1. RbCuMnF6 (space group P-4m2): r2SCAN+U largest atomic moment 3.84 μB, magnetisation 0.28 T, size of the spin polarisation at Fermi level 100 %, lead of parallel spins over the best other order -46 meV per magnetic atom
2. Li2ReO3 (space group P4/mmm), transition: Néel: PBE linear response, mean field mean-field Néel temperature by linear response 1267 K
3. LiEuF3 (space group R-3c, rhombohedral): DFT (r2SCAN) density 6.28 g/cm³, energy above competing phases 27 meV/atom, cohesive energy 4.97 eV/atom
4. zinc germanium diarsenide (space group Pm, monoclinic): rev-vdW-DF2 net magnetic moment 0.00 μB/atom
5. Co(OH)Cl (space group P63mc, hexagonal): r2SCAN+rVV10 formation energy -1.10 eV/atom
6. CaUIr2 (space group R-3m, rhombohedral): DFT-PBE volume 22.2 Å³/atom
7. dimanganese nitride (space group P4/nmm, tetragonal): DFT-PBE largest atomic moment 2.57 μB, magnetisation 0.23 T, size of the spin polarisation at Fermi level 32 %, lead of parallel spins over the best other order -53 meV per magnetic atom; vs experiment: Mn2N (orthorhombic, Pbcn): ordered moment = 1.6 μB (for Mn, 120 K)
8. Cs2NiAuO4 (space group Amm2, orthorhombic): r2SCAN+U net magnetic moment 0.00 μB/atom